YLuInO₂ (space group I4mm) by rev-vdW-DF2 (remark: doubtful: it includes the strain energy of another functional's geometry) → ΔHf -2.58 eV/atom
MgRhAgGa (space group F4̄3m) by DFT-LDA → ΔHf -0.38 eV/atom
Mg₃TaN₃ (space group Cmcm), -1% (100) biaxial strain by MACE-MPA-0 (machine-learned potential) (remark: without LO-TO splitting) → highest phonon wavenumber at q = 0 (without LO–TO splitting) 788 cm-1
NaSe (space group Cmce) by DFT-LDA → mean atomic volume 21.8 Å3/atom
IrCu₂Al (space group F4̄3m) by DFT-LDA (remark: doubtful: it includes the strain energy of another functional's geometry) → ΔHf -0.30 eV/atom
GaAl₃N₂P₂ (space group P3m1) by vdW-DF2 → mean atomic volume 16.4 Å3/atom
Y₂RhSi (space group Amm2) by HSE06 hybrid DFT → K0 85 GPa
TaO (space group R3̄m) by MACE-MPA-0 (machine-learned potential) (remark: without LO-TO splitting) → highest phonon wavenumber at q = 0 (without LO–TO splitting) 322 cm-1
ZrRhAl2 (space group P4/mmm) by r2SCAN meta-GGA → ΔHf -0.68 eV/atom
HgCdSe₂ (space group P3m1) by GGA-PBEsol → ΔHf -0.38 eV/atom
FeGa₂Si (space group P6₃/mmc), -3.6% (0001) biaxial strain by PET-OMat-S (machine-learned potential) → strain energy 40.16 meV per atom, average in-plane stress (σxx + σyy)/2 (tensile > 0) -13.82 GPa
BaPdSbO6 (space group P312) by r2SCAN+rVV10 → mean atomic volume 15.3 Å3/atom